Simulation summary

Q: What does rev-vdW-DF2//r²SCAN+rVV10 give for the reaction [C6H6N]* + Hf(MeCp)2Me2 → Me* + [C6H6N]Hf(MeCp)2Me* (Hf(MeCp)2Me2 = dimethylbis(methylcyclopentadienyl)hafnium) at a full inhibitor layer of aniline (bound by aniline → C6H6N* + ½ H2; 1.9 per nm²), less one molecule per cell, on clean (0001) facet of Ru (1.57 nm² of surface per supercell) (remark: not checked against measurements; from a constrained structure, not a true saddle; the true top may be higher)?
A: The ETS relative to the separated reactants is -0.89 eV.

Task: estimate the r²SCAN+rVV10 result for the reaction O-H* + LaCp3 → O-La(C5H5)2* + CpH (LaCp3 = tris(cyclopentadienyl)lanthanum) at a full inhibitor layer of (dimethylamino)trimethylsilane (bound by SiMe3(NMe2) + H* → SiC3H9* + C2H7N; 2.8 per nm²) on amorphous SiO2 with 4.1×10¹⁴ OH/cm² (1.45 nm² of surface per supercell) (remark: a spectator ligand has slipped on or left its metal; one patch of a glass that a learned potential made; the slab has a lower form).
Answer: reacting H-C distance at the transition state 1.31 Å, reacting La-O distance at the transition state 2.67 Å, reacting O-H distance at the transition state 1.37 Å, shortest of 5 reacting La–C distances in the TS geometry 2.94 Å and reacting La-C distance at the transition state, longest of 5 2.98 Å

Q: What does transition-state theory on r²SCAN+rVV10 give for the reaction Ru(PhEt)(Et-chd) → Ru(Et-chd)* + PhEt* (Ru(PhEt)(Et-chd) = (1-ethyl-1,4-cyclohexadiene)(ethylbenzene)ruthenium) at a full inhibitor layer of 3-hexyne (bound by hexyne → C6H9* + ½ H2; 2.7 per nm²), less one molecule per cell, on clean (111) facet of Cu (1.48 nm² surface unit cell, gas-phase pressure of 10 Pa) (remark: not checked against measurements; from a constrained structure, not a true saddle; the inhibitors move aside, over an unknown barrier; with estimated vibrations)?
A: The Arrhenius activation energy Ea with the adsorbed state as initial state, T = 250 °C is 0.90 eV, the log10(ν / s⁻¹) of the reaction out of the adsorbed state at 250 °C is 14.0, the log k (base 10, k in s⁻¹) for the surface reaction from the adsorbed state at 250 °C is 5.4, the log10 of the reverse rate constant in s⁻¹ at 250 °C is 9.1 and the log10 of the forward rate per site in s⁻¹ at 250 °C, ignoring the reverse reaction is -0.1.

Task: estimate the transition-state theory on ωB97M-V//r²SCAN+rVV10 result for the reaction [C4H9S]* + LaCp3 → C5H5* + [C4H9S]La(C5H5)2* (LaCp3 = tris(cyclopentadienyl)lanthanum) at a full inhibitor layer of butanethiol (bound by BuSH + OH* → C4H9S* + H2O; 3.3 per nm²) on amorphous HfO2 with 6.7×10¹⁴ OH/cm² (1.19 nm² surface unit cell, gas-phase pressure of 10 Pa) (remark: not checked against measurements; an unconfirmed saddle; in the adsorbed product the ligand only bridges to the surface; one patch of a glass that a learned potential made; the product can fall back, so it assumes a further step that takes 1 s; with estimated vibrations).
Answer: log10(net TOF / s⁻¹) at 150 °C, without competing reactions -8.4, log10(net TOF / s⁻¹) at 250 °C, without competing reactions -7.6 and log10(net TOF / s⁻¹) at 350 °C, without competing reactions -8.8

Task: estimate the r²SCAN+rVV10 result for the reaction MoCl5 → MoCl4* + Cl* at a full inhibitor layer of diethyl disulfide (bound by Et2S2 → 2 C2H5S*; 2.8 per nm²) on bare TiN(100) (1.78 nm² cell) (remark: not checked against measurements; other bonds change too).
Answer: ΔEr for forming the adsorbed products from the non-interacting reactants -2.29 eV

Task: estimate the r²SCAN+rVV10 result for GaCl3 adsorbed on a full inhibitor layer of aniline (bound by aniline + OH* → C6H6N* + H2O; 4.5 per nm²), less one molecule per cell, on amorphous Al2O3 with 7.2×10¹⁴ OH/cm² (1.11 nm² of surface per supercell) (remark: it binds more strongly between the inhibitors; one patch of a glass that a learned potential made; the slab has a lower form).
Answer: minimum Ga(molecule)–C(inhibitor) distance 2.21 Å, z(Ga, precursor) − z(top heavy atom, undisturbed layer) -0.5 Å and net charge of the adsorbed molecule by Bader charge analysis -0.26 e

Task: estimate the r²SCAN+rVV10 result for RuO4 adsorbed on Si(110):H with one Si–H bond per top-layer atom (1.25 nm² of surface per supercell) (remark: a lower, reacted state exists; an electron probably moves on adsorption).
Answer: closest approach of the molecule's Ru to any surface Si atom 3.89 Å

Q: What does r²SCAN+rVV10 give for an inhibitor layer of benzenethiol (bound by PhSH → C6H5S* + ½ H2) on clean (110) facet of W (1.48 nm² of surface per supercell) (remark: this method missed its lab check on layers' densities and losses)?
A: The θ_sat, until sites run out or further molecules gain over 2.0 eV less than the first is 2.0 molecules per nm².

Task: estimate the r²SCAN+rVV10 result for the reaction C6H11O* + H* → C6H12O at a full inhibitor layer of 3-hexyne (bound by hexyne + H* → C6H11*; 2.8 per nm²) on model of the native oxide film on cobalt, wurtzite CoO(0001) with bridging OH at a surface density of 5.7 nm⁻² (1.40 nm² of surface per supercell) (remark: the saddle may be that of another motion).
Answer: q_Bader of the reacting H atom at the transition state 0.61 e and q_Bader of the reacting C atom at the transition state -0.10 e

Q: What does transition-state theory on rev-vdW-DF2//r²SCAN+rVV10 give for the reaction [C2H6N]* + HfCl4 → Cl* + [C2H6N]HfCl3 at a full inhibitor layer of bis(dimethylamino)dimethylsilane (bound by SiMe2(NMe2)2 → SiC4H12N* + C2H6N*; 1.3 per nm²) on distorted cubic TaN(100), bare (1.54 nm² surface unit cell, gas-phase pressure of 10 Pa) (remark: not checked against measurements; from a constrained structure, not a true saddle; in the adsorbed product the ligand only bridges to the surface; its electronic state is in doubt; the ideal slab's distortion is peculiar to this cell; the true top may be higher; with estimated vibrations)?
A: The log10(net TOF / s⁻¹) at 150 °C, without competing reactions is -2.3, the log10(net TOF / s⁻¹) at 250 °C, without competing reactions is -1.5 and the log10(net TOF / s⁻¹) at 350 °C, without competing reactions is -1.4.

Task: estimate the transition-state theory on optB88-vdW//r²SCAN+rVV10 result for the reaction [C4H11O3Si]H* + MoO2Cl2 → [C4H11O3Si]MoO2Cl* + HCl at a full inhibitor layer of butyltrihydroxysilane (bound by Si(nBu)(OH)3 → SiC4H11O3* + ½ H2; 5.2 per nm²) on bare Mo(110) (1.54 nm² cell, gas at 10 Pa) (remark: not checked against measurements; from a constrained structure, not a true saddle; the adsorbed precursor is ionized, so this holds only at about one per cell; the reference layer relaxed to a lower form; the top may be a constrained point on the way into the layer; with estimated vibrations).
Answer: log10(net TOF / s⁻¹) at 250 °C, without competing reactions -6.7 and log10(net TOF / s⁻¹) at 400 °C, without competing reactions -5.4